Calculated properties

bixbyite In2O3 (space group Ia-3), Te on O's site, net spin 1 μB at charge +1 and 0 μB at charge 0 by DFT (r2SCAN) (remark: one charge is never the lowest (negative U); the host also self-traps holes; from an extrapolated curve; such barriers missed their lab check, and real ones can be far lower) -> E_b (Marcus), hole capture, q = 0 0.13 eV
h-BN (space group P63/mmc), vacancy of B, net spin 2 μB at charge -1 and 1 μB at charge -2 by DFT (r2SCAN) (remark: one vibration describes it poorly; the carrier changes its orbital on the way; such barriers missed their lab check, and real ones can be far lower) -> E_b (Marcus), hole capture, q = -2 1.33 eV
monoclinic ZrO2, C_i center, spin magnetic moments of 0 and 1 μB in charge states 0 and -1, respectively, metastable in charge state 0 by DD-r²SCAN (remark: one charge is never the lowest (negative U); a lower electronic state was found; the host also self-traps holes; such barriers missed their lab check, and real ones can be far lower) -> E_b (Marcus), hole capture, q = -1 1.07 eV
4H-SiC (space group P63mc), B on C's site next to Mg on Si's site, on the hexagonal site of Si and the quasi-cubic site of C, net spin 2 μB at charge +1 and 1 μB at charge 0, in a metastable form at charge +1 by DD-r²SCAN (remark: one charge is never the lowest (negative U); such barriers missed their lab check, and real ones can be far lower) -> E_b (Marcus), hole capture, q = 0 0.01 eV
HfO2 (space group No. 29), C_O center, O sublattice position coordinated by 4 Hf atoms, mean separation 2.18 Å, total spin magnetization 0 μB (charge state +4), 1 μB (charge state +3), metastable state of the +4 defect by DD-r²SCAN (remark: it has rearranged away from the named sites; such barriers missed their lab check, and real ones can be far lower) -> Marcus-theory energy barrier to electron capture, initial charge +4 1.04 eV, classical hole-capture energy barrier from the crossing of the configuration-coordinate curves, initial charge +3 0.27 eV, E_b (Marcus), hole capture, q = +3 0.21 eV
anatase TiO2 (space group I41/amd), Fe on Ti's site, net spin 4 μB at charge 0 and 5 μB at charge -1 by DFT (r2SCAN) (remark: the carrier changes its orbital on the way; the host also self-traps holes; such barriers missed their lab check, and real ones can be far lower) -> E_b (Marcus), hole capture, q = -1 0.00 eV
ordered Hf0.5Zr0.5O2 (space group No. 7), N_i center, spin-polarized, total moment 0 μB at charge state -1 and 1 μB at charge state -2 by hybrid DFT (HSE06) (remark: one charge is never the lowest (negative U); the carrier changes its orbital on the way; the host also self-traps holes; from an extrapolated curve; such barriers missed their lab check, and real ones can be far lower) -> E_b (Marcus), hole capture, q = -2 0.11 eV
α-quartz SiO2 (space group P3221), Zr on Si's site next to interstitial Li, net spin 0 μB at charge +1 and 1 μB at charge 0 by hybrid DFT (HSE06) (remark: such barriers missed their lab check, and real ones can be far lower) -> Marcus-theory energy barrier to electron capture, initial charge +1 0.03 eV
zinc-blende ZnS (space group No. 216), V_S center, spin-polarized, total moment 0 μB at charge state +2 and 1 μB at charge state +1 by hybrid DFT (HSE06) (remark: one charge is never the lowest (negative U); such barriers missed their lab check, and real ones can be far lower) -> Marcus-theory energy barrier to electron capture, initial charge +2 0.02 eV, E_b (Marcus), hole capture, q = +1 0.25 eV
diamond cubic Si, Sn_Si-Ni_i complex, spin-polarized, total moment 1 μB at charge state +1 and 0 μB at charge state 0 by hybrid DFT (HSE06) (remark: the pair isn't bound at some charges; such barriers missed their lab check, and real ones can be far lower) -> Marcus-theory energy barrier to electron capture, initial charge +1 2.05 eV, E_b (Marcus), hole capture, q = 0 0.01 eV
zinc-blende GaP, Ni_Ga center, spin-polarized, total moment 2 μB at charge state -1 and 1 μB at charge state -2 by DFT (r2SCAN) (remark: such barriers missed their lab check, and real ones can be far lower) -> Marcus-theory energy barrier to electron capture, initial charge -1 0.21 eV, E_b (Marcus), hole capture, q = -2 2.16 eV
cubic Y2O3 (space group No. 206), Ge_Y center, on Y bonded to 6 O at 2.28 Å on average, magnetization 0 μB per cell at charge +1 and 1 μB per cell at charge 0 by DFT (r2SCAN) (remark: one charge is never the lowest (negative U); the carrier changes its orbital on the way; one vibration describes it poorly; the host also self-traps holes; from an extrapolated curve; such barriers missed their lab check, and real ones can be far lower) -> E_b (Marcus), hole capture, q = 0 0.27 eV
wurtzite AlN (space group P63mc), Sb on N's site, net spin 1 μB at charge +1 and 0 μB at charge 0 by DFT (r2SCAN) (remark: the carrier changes its orbital on the way; such barriers missed their lab check, and real ones can be far lower) -> E_b (Marcus), hole capture, q = 0 0.24 eV
monoclinic Ga2O3, N_O-V_Ga complex, Ga site with 4 O neighbours at a mean 1.84 Å and O site with 3 Ga neighbours at a mean 1.87 Å, magnetic moment 1 μ_B at q = -1 and 0 μ_B at q = -2, metastable configuration at q = -2 by DFT (r2SCAN) (remark: one charge is never the lowest (negative U); a lower electronic state was found; the host also self-traps holes; such barriers missed their lab check, and real ones can be far lower) -> E_b (Marcus), hole capture, q = -2 0.36 eV
Si2N2O (space group No. 36), Fe_Si center, spin-polarized, total moment 4 μB at charge state 0 and 5 μB at charge state -1 by DFT (r2SCAN) (remark: such barriers missed their lab check, and real ones can be far lower) -> E_b (Marcus), hole capture, q = -1 0.03 eV
cubic ZnTe, H_i center, spin-polarized, total moment 1 μB at charge state 0 and 0 μB at charge state -1 by DD-r²SCAN (remark: one charge is never the lowest (negative U); one vibration describes it poorly; from an extrapolated curve; such barriers missed their lab check, and real ones can be far lower) -> Marcus-theory energy barrier to electron capture, initial charge 0 0.02 eV, classical hole-capture energy barrier from the crossing of the configuration-coordinate curves, initial charge -1 0.07 eV, E_b (Marcus), hole capture, q = -1 0.07 eV
zinc-blende AlAs (space group F-43m), Ge on Al's site, net spin 0 μB at charge +1 and 1 μB at charge 0 by hybrid DFT (HSE06) (remark: such barriers missed their lab check, and real ones can be far lower) -> Marcus-theory energy barrier to electron capture, initial charge +1 0.00 eV